| compound | case | method | remark | minimum energy thermochemically required for the reaction at 0 K [eV] |
|---|---|---|---|---|
| gas-phase dissociative electron attachment e⁻ + AcOtBu → tBu + OAc⁻ | parent molecule: tert-butyl acetate | PBE0-D3(BJ)//ωB97X-D3(BJ) | not checked against measurements | 0.42 |
| the gas-phase dissociative ionization e⁻ + GaMe(NHMe) → Ga(NHMe) + CH3⁺ + 2 e⁻ | - | PBE0-D3(BJ)//ωB97X-D3(BJ) | not checked against measurements | 11.17 |